First-principles data

* SiO2 (amorphous, surface OH: 4.1 nm⁻²), band of the bend of OH bonded to Si (mixed with the antisymmetric Si-O stretch of O bonded to two Si; the higher in wavenumber of 2 such; one mode per cell) at the reacting site before the step O-H* + O-SiH3* → (O)2SiH2* + H2 (earlier: SiH3(NiPr2) binds at O-H and loses NiPr2 as HNiPr2), A_cell = 1.5 nm²: r²SCAN+rVV10 (remark: such values missed their lab check in r2SCAN+rVV10; one small patch, and a learned potential made the glass) harmonic wavenumber 1107 cm-1
* otherwise H-covered Si(110), band of the bend of SiH bonded to Ge and two Si (2 modes per cell) at the reacting site after the step GeH4(g) → GeH3* + H* (at two bonded surface atoms (bare Ge and bare Ge)), 1.3 nm² cell: r²SCAN+rVV10 (remark: the product may have lower forms) harmonic wavenumber (intensity-weighted mean) 627 cm-1, harmonic wavenumber with D in place of H 472 cm-1
* β-Si3N4(0001) with 6.0 NH2 and 6.0 NH per nm², band of the antisymmetric N-H stretch of weakly hydrogen-bonded NH2 bonded to Si (5 modes per cell) at the reacting site before the step N-MoF5* + NH3 → N-MoF4(NH2)* + HF (earlier: MoF6 binds at N-H and loses F as HF; one surface proton had also moved), 1.5 nm² cell: DFT (PBEsol) (remark: such values missed their lab check in r2SCAN+rVV10) harmonic wavenumber (intensity-weighted mean) 3513 cm-1
* clean Si0.75Ge0.25(001)-2×1, band of the rock of PH2 bonded to Si (one mode per cell) at the reacting site after the step PH3(g) → PH2* + H* (at the two atoms of one dimer (bare Si and bare Si)), 2.4 nm² cell: rev-vdW-DF2 (remark: the product may have lower forms) harmonic wavenumber 668 cm-1
* InGaZnO4 (amorphous, surface OH: 6.9 nm⁻²), band of the rock of CH3 bonded to Sn (the lower in wavenumber of 2 such; 2 modes per cell) at the reacting site after the step O-SnMe3* + H2O → O-SnMe2(OH)* + CH4 (earlier: SnMe4 binds at O-H and loses Me as CH4), A_cell = 1.2 nm²: r²SCAN+rVV10 (remark: such values missed their lab check in r2SCAN+rVV10; one small patch, and a learned potential made the glass; the product may have lower forms) harmonic wavenumber (intensity-weighted mean) 748 cm-1, harmonic wavenumber with D in place of H 561 cm-1
* wurtzite gallium nitride (#186), complex of Fe incorporated on the Ga sublattice and Mg incorporated on the Ga sublattice, charge 0, Cs symmetry, local vibrational mode: the 3rd highest of 3, in a phonon gap: HSE06 at r²SCAN's lattice (remark: its lab check passed, but had no case like this) harmonic wavenumber 362 cm-1
* OH-functionalized 4H-SiC(0001) with one group per top-layer Si atom, band of the symmetric Mo-O stretch of O bonded to Mo (one mode per cell) at the reacting site after the step O-H* + MoO2Cl2 → O-MoO2Cl* + HCl, A_cell = 1.0 nm²: DFT (PBEsol) (remark: an idealized termination; the product may have lower forms) harmonic wavenumber 1009 cm-1
* (-111) facet of monoclinic HfO2 hydroxylated to 2.3 terminal and 2.3 bridging OH sites per nm², band of the rock of CH2 bonded to C and Si (mixed with the rock of CH2 bonded to two C; the lower in wavenumber of 2 such; one mode per cell) at the reacting site after the step O-H* + Si(nPr)Cl3 → O-Si(nPr)Cl2* + HCl, A_cell = 1.3 nm²: r²SCAN+rVV10 (remark: such values missed their lab check in r2SCAN+rVV10; the product may have lower forms) harmonic wavenumber 713 cm-1
* hydroxylated α-Al2O3(0001), with 15.3 bridging OH per nm², band of the O-H stretch of weakly hydrogen-bonded OH bonded to two Al (the higher in wavenumber of 2 such; one mode per cell) at the reacting site before the step O-SiMe3* + AlMe3 → O-AlMe2* + SiMe4 (earlier: SiMe3(NMe2) binds at O-H and loses NMe2 as HNMe2), 1.4 nm² cell: rev-vdW-DF2 (remark: such values missed their lab check in r2SCAN+rVV10) harmonic wavenumber 3753 cm-1
* bare (0001)-oriented Ru, band of the C-C stretch of CH bonded to two C and Ru (mixed with the bend of CH bonded to two C and Ru; the 5th highest in wavenumber of 5 such; one mode per cell) at the reacting site after the step RuCp2 → Ru(C5H5)* + C5H5*, A_cell = 1.0 nm²: rev-vdW-DF2 (remark: such values missed their lab check in r2SCAN+rVV10; the product may have lower forms) harmonic wavenumber 913 cm-1
* wurtzite aluminum nitride, N interstitial, charge -3, Cs symmetry, local vibrational mode: the only one found about its light atoms, mainly a stretch of Al-N: PBEsol at r²SCAN's lattice harmonic wavenumber 944 cm-1
* bare hexagonal La2O3(0001), band of the antisymmetric Si-C stretch of CH3 bonded to Si (mixed with the rock of CH3 bonded to Si; 2 modes per cell) at the reacting site after the step SiMe3(NMe2) → SiMe3* + NMe2*, A_cell = 1.2 nm²: DFT (PBEsol) (remark: such values missed their lab check in r2SCAN+rVV10; the product may have lower forms) harmonic wavenumber (intensity-weighted mean) 656 cm-1
* bare (111)-oriented Ir, band of the C-C stretch of CH bonded to two C and Pt (mixed with the bend of CH bonded to two C and Pt; bend of CH bonded to two C, Ir and Pt; the highest in wavenumber of 3 such; one mode per cell) at the reacting site after the step Pt(MeCp)Me3 → C9H15Pt* + H* (Pt(MeCp)Me3 dissociates at a C-H bond of the ring's methyl), A_cell = 1.0 nm²: rev-vdW-DF2 (remark: such values missed their lab check in r2SCAN+rVV10; the product may have lower forms) harmonic wavenumber 1394 cm-1
* diamond-cubic germanium, complex of substitutional In and substitutional N, at the measured lattice, charge 0, C3v symmetry, local vibrational mode: the 2nd highest of 2: DFT (r2SCAN) harmonic wavenumber 408 cm-1, harmonic wavenumber (64-site cell, one k-point) 415 cm-1, harmonic wavenumber (¹⁵N in place of ¹⁴N at the defect's N) 396 cm-1
* carbon (#227), complex of substitutional S and H at an interstitial site, charge -1, Cs symmetry, local vibrational mode: the 3rd highest of 3, a bend or wag of H across its bond to S: HSE06 at r²SCAN's lattice harmonic wavenumber 1740 cm-1
* zincblende indium phosphide (#216), complex of N incorporated on the P sublattice and H at an interstitial site, charge +1, C3v symmetry, local vibrational mode: the 3rd highest of 4, 2-fold degenerate: RPBE at r²SCAN's lattice harmonic wavenumber (64-site cell, one k-point) 416 cm-1
* beta-Ga2O3 (C2/m), Li on Ga's site next to Si on Ga's site, charge -1, at a 4-fold site of Ga and a 6-fold site of Ga, C1 symmetry, local vibrational mode: the 3rd highest of 4, mainly a stretch of O-Si: RPBE at r²SCAN's lattice (remark: its lab check passed, but had no case like this) harmonic wavenumber 848 cm-1
* cubic gallium phosphide, complex of O incorporated on the P sublattice and O incorporated on the P sublattice, charge +2, C2v symmetry, local vibrational mode: the 3rd highest of 6 found about its light atoms, shared by the defect's O and O: RPBE at r²SCAN's lattice (remark: may lie within the host's longitudinal optical band) harmonic wavenumber (64-site cell, one k-point) 392 cm-1
* bare (110)-oriented Mo, band of the antisymmetric Mo-N stretch of NH2 bonded to two Mo (2 modes per cell) at the reacting site after the step N2H4 → NH2* + NH2* (N2H4 dissociates at its N-N bond), A_cell = 1.1 nm²: r²SCAN+rVV10 (remark: such values missed their lab check in r2SCAN+rVV10; the product may have lower forms) harmonic wavenumber (intensity-weighted mean) 338 cm-1, harmonic wavenumber with D in place of H 317 cm-1
* monoclinic zirconium dioxide (#14), complex of Hf incorporated on the Zr sublattice and N incorporated on the O sublattice, charge +4, at a 3-fold site of O, C1 symmetry, local vibrational mode: the 2nd highest of 2, an asymmetric O-N-O stretch: DFT (r2SCAN) (remark: its lab check passed, but had no case like this) harmonic wavenumber 933 cm-1, harmonic wavenumber (¹⁵N in place of ¹⁴N at the defect's N) 914 cm-1
* zinc-blende GaAs (F-43m), Be on Ga's site next to Si on Ga's site, charge 0, Cs symmetry, local vibrational mode: the 3rd highest of 6: PBEsol at r²SCAN's lattice harmonic wavenumber (64-site cell, one k-point) 422 cm-1
* zincblende zinc sulphide, complex of Ag incorporated on the Zn sublattice and H at an interstitial site, charge 0, C3v symmetry, local vibrational mode: the highest of 4, mainly a stretch of S-H: DFT (r2SCAN) harmonic wavenumber 2336 cm-1, harmonic wavenumber (64-site cell, one k-point) 2338 cm-1, harmonic wavenumber (D in place of the defect's H) 1677 cm-1, harmonic wavenumber (³⁴S in place of ³²S at an S 1.37 Å from the defect's H) 2334 cm-1
* bare (0001)-oriented Co, band of the antisymmetric Mo-Cl stretch of Cl bonded to Co and Mo (one mode per cell) at the reacting site after the step MoCl5 → MoCl4* + Cl*, A_cell = 0.8 nm²: rev-vdW-DF2 (remark: such values missed their lab check in r2SCAN+rVV10; the product may have lower forms) harmonic wavenumber 307 cm-1